compound	symmetry	theory	result	observed
C24H32N6NiO12	P-1	r²SCAN+rVV10 shifted to the HSE06 gap	n(589 nm) at 42° from the b axis 1.55; refractive index for 589 nm light polarised at an angle of 34° to the a-axis 1.73; 589 nm refractive index for polarization 32° off the c-axis 1.78	-
Pu2CrBa3O9	P-3m1	r²SCAN shifted to the HSE06 gap	index of refraction at 589 nm for light polarized perpendicular to the c-axis 2.53; real part of the refractive index for E ∥ c at 589 nm 2.24	-
Na2Li6PtO6	R-3	r²SCAN shifted to the HSE06 gap	index of refraction at 589 nm for light polarized perpendicular to the c-axis 1.94; real part of the refractive index for E ∥ c at 589 nm 2.05	-
orthorhombic perovskite lanthanum gallate	-	r²SCAN shifted to the HSE06 gap	index of refraction for a-polarized light (589 nm) 2.09; refractive index n along [010] at λ = 589 nm 2.09; real part of the refractive index for E ∥ c at 589 nm 2.12	-
GaK6As3	P2_1/m	r²SCAN+rVV10 shifted to the HSE06 gap	refractive index n along [010] at λ = 589 nm 2.62; 589 nm refractive index for polarization 37° off the c-axis 3.10; refractive index for 589 nm light polarised at an angle of 48° to the a-axis 3.19	-
Gd5O10Te2Br3	C2/m	r²SCAN shifted to the HSE06 gap	589 nm refractive index for polarization 20° off the c-axis 2.04; refractive index n along [010] at λ = 589 nm 2.10; refractive index for 589 nm light polarised at an angle of 18° to the a-axis 2.14	-
WFe4Sr5O15	C2/m	r²SCAN+U shifted to the HSE06 gap	refractive index nearly perpendicular to (100) at a wavelength of 589 nm 1.65; refractive index n along [010] at λ = 589 nm 1.86; 589 nm refractive index for polarization 7° off the c-axis 2.02	-
Y3O4Cl	Cmcm	r²SCAN shifted to the HSE06 gap	index of refraction for a-polarized light (589 nm) 1.89; refractive index n along [010] at λ = 589 nm 1.88; real part of the refractive index for E ∥ c at 589 nm 1.90	-
MnSr2Te2F2	P-4m2	r²SCAN shifted to the HSE06 gap	index of refraction at 589 nm for light polarized perpendicular to the c-axis 2.45; real part of the refractive index for E ∥ c at 589 nm 2.29	-
C18H22Cl4N6O4Pt	P-1	r²SCAN+rVV10 shifted to the HSE06 gap	refractive index nearly perpendicular to (100) at a wavelength of 589 nm 1.68; n(589 nm) at 49° from the b axis 1.94; 589 nm refractive index for polarization 32° off the c-axis 2.03	-
C15H15N3O3S	P-1	r²SCAN+rVV10 shifted to the HSE06 gap	589 nm refractive index for polarization 45° off the c-axis 1.65; refractive index for 589 nm light polarised at an angle of 39° to the a-axis 1.87; n(589 nm) at 31° from the b axis 1.97	-
C10H5BrO3	P-1	r²SCAN+rVV10 shifted to the HSE06 gap	n(589 nm) at 14° from the b axis 1.57; refractive index for 589 nm light polarised at an angle of 20° to the a-axis 2.09; 589 nm refractive index for polarization 19° off the c-axis 2.24	-
CH3Br	Cmc2_1	r²SCAN+rVV10 shifted to the HSE06 gap	index of refraction for a-polarized light (589 nm) 1.60; refractive index n along [010] at λ = 589 nm 1.72; real part of the refractive index for E ∥ c at 589 nm 1.73	-
MgK4H6	P4/mnc	r²SCAN shifted to the HSE06 gap	index of refraction at 589 nm for light polarized perpendicular to the c-axis 1.66; real part of the refractive index for E ∥ c at 589 nm 1.65	-
AgCoRb2H6	P-3m1	r²SCAN shifted to the HSE06 gap	index of refraction at 589 nm for light polarized perpendicular to the c-axis 1.81; real part of the refractive index for E ∥ c at 589 nm 2.16	-
LaAg2Cl5	C2/c	r²SCAN+rVV10 shifted to the HSE06 gap	589 nm refractive index for polarization 21° off the c-axis 1.88; refractive index n along [010] at λ = 589 nm 1.93; refractive index for 589 nm light polarised at an angle of 42° to the a-axis 1.94	-
ReBa2RbO6	P2_1/c	r²SCAN shifted to the HSE06 gap	589 nm refractive index for polarization 7° off the c-axis 2.14; refractive index n along [010] at λ = 589 nm 2.17; refractive index nearly perpendicular to (100) at a wavelength of 589 nm 2.17	-
Mg2TeSe	I-42d	r²SCAN+rVV10 shifted to the HSE06 gap	index of refraction at 589 nm for light polarized perpendicular to the c-axis 2.32; real part of the refractive index for E ∥ c at 589 nm 2.31	-
lithia (Li2O)	P4_2/mnm	r²SCAN shifted to the HSE06 gap	index of refraction at 589 nm for light polarized perpendicular to the c-axis 1.69; real part of the refractive index for E ∥ c at 589 nm 1.56	Li2O (Fm-3m): refractive index 1.64 (at 590 nm); Li2O (antifluorite (C1), Fm-3m): refractive index 1.644 (at 589 nm)
CdAgNa2Cl5	Cmc2_1	r²SCAN+rVV10 shifted to the HSE06 gap	index of refraction for a-polarized light (589 nm) 1.76; refractive index n along [010] at λ = 589 nm 1.81; real part of the refractive index for E ∥ c at 589 nm 1.78	-
SnMn2F6	C2/m	r²SCAN+U shifted to the HSE06 gap	refractive index for 589 nm light polarised at an angle of 6° to the a-axis 1.65; refractive index n along [010] at λ = 589 nm 1.66; principal refractive index at 589 nm (axis nearly normal to the ab plane) 1.66	-
strontium aluminosilicate (SrAl2Si2O8)	P-3c1	r²SCAN shifted to the HSE06 gap	index of refraction at 589 nm for light polarized perpendicular to the c-axis 1.56; real part of the refractive index for E ∥ c at 589 nm 1.57	SrAl2Si2O8 (phase not stated): refractive index 1.582 (at 589 nm, middle principal value, synthetic fibres, feldspar structure uncertain), refractive index 1.586 (at 589 nm, greatest principal value, synthetic fibres, feldspar structure uncertain)
C12H11N5O	P21	r²SCAN+rVV10 shifted to the HSE06 gap	589 nm refractive index for polarization 32° off the c-axis 1.53; refractive index for 589 nm light polarised at an angle of 33° to the a-axis 2.09; refractive index n along [010] at λ = 589 nm 2.09	-
TiAlCa2Si2O9F	P1	r²SCAN shifted to the HSE06 gap	refractive index for 589 nm light polarised at an angle of 19° to the a-axis 1.77; 589 nm refractive index for polarization 25° off the c-axis 1.79; n(589 nm) at 33° from the b axis 1.81	-